Calculated properties

DFT (r2SCAN) gives monoclinic Al2SiO5 (C2/c) a density of 4.10 g/cm³ and a cohesive energy of 6.31 eV/atom. In experiments on Al2SiO5 (andalusite, Pnnm), the density is 3.15 g/cm³ (printed as specific gravity).
DFT (r2SCAN) predicts that PdHf11O24 (P1) has a density of 9.84 g/cm³, an energy above competing phases of 26 meV/atom and a cohesive energy of 7.45 eV/atom.
r2SCAN+rVV10 gives cubic Cu3ZnScTe4 (P-43m) a density of 5.96 g/cm³, an energy above competing phases of 113 meV/atom and a cohesive energy of 3.56 eV/atom.
DFT (r2SCAN) predicts that cubic MoTcO6 (Fm-3m) has a density of 4.53 g/cm³, an energy above competing phases of 62 meV/atom, a cohesive energy of 5.32 eV/atom and a states at Fermi level of 0.17 per eV per atom.
DFT (r2SCAN) predicts that tetragonal Mo31Rh5Al4 (P4/nmm) has a density of 9.83 g/cm³, an energy above competing phases of 41 meV/atom, a cohesive energy of 5.60 eV/atom and a states at Fermi level of 0.56 per eV per atom.
r2SCAN+rVV10 gives tetragonal PbSnTe2 (P4/m) a density of 6.69 g/cm³, an energy above competing phases of 126 meV/atom and a cohesive energy of 3.15 eV/atom.
DFT (r2SCAN) gives AgInGeS4 (I-4) a density of 4.05 g/cm³, an energy above competing phases of -3 meV/atom and a cohesive energy of 3.50 eV/atom.
DFT (r2SCAN) predicts that trigonal Hf3TaIn2B6 (P3m1) has a density of 10.82 g/cm³, a cohesive energy of 6.51 eV/atom and a states at Fermi level of 0.302 per eV per atom.
DFT (r2SCAN) predicts that trigonal InGa5(OH)6F12 (P-3) has a density of 4.28 g/cm³, an energy above competing phases of 34 meV/atom and a cohesive energy of 4.13 eV/atom.
DFT (r2SCAN) gives trigonal Sc24Mg8B32F3 (P3m1) a density of 3.17 g/cm³, an energy above competing phases of 36 meV/atom, a cohesive energy of 5.52 eV/atom and a states at Fermi level of 0.42 per eV per atom.
DFT (r2SCAN) gives tetragonal V2FePd3 (P4/mmm) (spin-paired calculation) a density of 9.84 g/cm³, a cohesive energy of 4.49 eV/atom and a states at Fermi level of 0.848 per eV per atom.
DFT (r2SCAN) predicts that cubic YScRu2 (Fm-3m) has a density of 7.82 g/cm³, an energy above competing phases of 44 meV/atom, a cohesive energy of 5.58 eV/atom and a states at Fermi level of 0.64 per eV per atom.
DFT (r2SCAN) predicts that triclinic Bi4RuNb11O36 (P-1) has a density of 6.33 g/cm³, an energy above competing phases of 20 meV/atom and a cohesive energy of 6.10 eV/atom.
r2SCAN+rVV10 gives monoclinic TlDyP2Se6 (P21) a density of 5.81 g/cm³ and an energy above competing phases of -44 meV/atom.
r2SCAN+rVV10 gives rhombohedral indium(II) telluride (R3m) a density of 5.63 g/cm³, an energy above competing phases of -41 meV/atom and a cohesive energy of 3.01 eV/atom. When InTe (I4/mcm) is measured, the density is 6.29 g/cm³ (298 K).
DFT (r2SCAN) predicts that Ca2TiGeO6 (P21/c) has a density of 4.59 g/cm³, an energy above competing phases of 13 meV/atom and a cohesive energy of 5.96 eV/atom.
DFT (r2SCAN) gives rhombohedral Ti6Ru7Be (R-3) a density of 8.54 g/cm³, an energy above competing phases of 27 meV/atom, a cohesive energy of 6.17 eV/atom and a states at Fermi level of 0.37 per eV per atom.
DFT (r2SCAN) gives CsCuHfSe2S (Cmcm) a density of 6.13 g/cm³, an energy above competing phases of -3 meV/atom and a cohesive energy of 4.53 eV/atom.
DFT (r2SCAN) predicts that cubic Tl12Si5O16 (I-43m) has a density of 7.66 g/cm³, an energy above competing phases of 110 meV/atom and a cohesive energy of 4.57 eV/atom.
r2SCAN+rVV10 gives triclinic PbSn3(SO4)4F8 (P1) a density of 4.73 g/cm³, an energy above competing phases of 66 meV/atom and a cohesive energy of 4.21 eV/atom.
DFT (r2SCAN) predicts that rhombohedral WB6O12 (R-3) has a density of 3.62 g/cm³, an energy above competing phases of 51 meV/atom and a cohesive energy of 6.61 eV/atom.
r2SCAN+rVV10 gives SrLaO (C2/m) a density of 3.59 g/cm³, an energy above competing phases of 55 meV/atom, a cohesive energy of 5.04 eV/atom and a states at Fermi level of 0.44 per eV per atom.
DFT-PBEsol predicts that tetragonal WCrSi (I4/mmm) has a density of 10.28 g/cm³, an energy above competing phases of 264 meV/atom and a states at Fermi level of 0.57 per eV per atom.
DFT (r2SCAN) gives hexagonal W35C37 (P-6m2) a density of 15.33 g/cm³, an energy above competing phases of 55 meV/atom, a cohesive energy of 7.90 eV/atom and a states at Fermi level of 0.19 per eV per atom.